Simulation summary

| Compound | Space group | Case | Functional | Result |
|---|---|---|---|---|
| Y3Al2InN6 | C2/m | on the lattice of Y3Sc2InN6 | r2SCAN | mean nearest-neighbour (NN) spacing 2.156 Å; mean bond length between the Al site and its 6 nearest neighbours 2.321 Å |
| hexagonal SrAuAs | P6₃mc, #186 | in the CaAuAs lattice | PBEsol | mean nearest-neighbour (NN) spacing 2.752 Å; mean bond length between the Sr site and its 12 nearest neighbours 3.195 Å |
| rhombohedral AlBN₂ | R3m, #160 | [11̄00]–[0001] shear strain: +0.75% | r2SCAN | mean nearest-neighbour (NN) spacing 1.652 Å; shortest N nearest-neighbour distance 1.520 Å; longest N bond length in the first coordination shell 1.875 Å |
| Nb4Si3GeS4 | I-42m | on the lattice of Nb4Si3GeSe4 | r2SCAN+D3(BJ) | mean nearest-neighbour (NN) spacing 2.556 Å; mean bond length between the S site and its 4 nearest neighbours 2.648 Å |
| orthorhombic InGa₂AlAs₄ | Pmm2, #25 | in the InGa₂AlP₄ lattice | r2SCAN | mean nearest-neighbour (NN) spacing 2.393 Å; mean bond length between the As site and its 4 nearest neighbours 2.414 Å |
| Al2S2Te | I41md | on the lattice of Ga2S2Te | r2SCAN | mean nearest-neighbour (NN) spacing 2.342 Å; mean bond length between the Al site and its 4 nearest neighbours 2.372 Å |
| tetragonal Ba₂ScO₃F | P4/nmm, #129 | uniaxial strain ∥ [001]: -2.4%, transverse dimensions constant | HSE06 | mean nearest-neighbour (NN) spacing 2.257 Å; shortest O nearest-neighbour distance 1.979 Å; longest O bond length in the first coordination shell 2.085 Å |
| orthorhombic Mn₂SnS₄ | Cmmm, #65 | [010]–[100] shear strain: +2.25% | HSE06 | mean nearest-neighbour (NN) spacing 2.564 Å; shortest Sn nearest-neighbour distance 2.537 Å; longest Sn bond length in the first coordination shell 2.556 Å |